{"formula": "hexagonal LiB", "sg": "P6₃/mmc, hexagonal", "xc": "r2SCAN", "remark": "not checked against measurements; the lattice has imaginary phonons at 295 K in one or more functionals", "S_F,open/S_F,total [%]": 66, "closed hole pocket share of the Fermi surface area [%]": 34}
{"formula": "purple plague (AuAl₂)", "sg": "Fm3̄m, cubic", "xc": "r2SCAN", "remark": "not checked against measurements", "S_F,open/S_F,total [%]": 90, "closed hole pocket share of the Fermi surface area [%]": 10}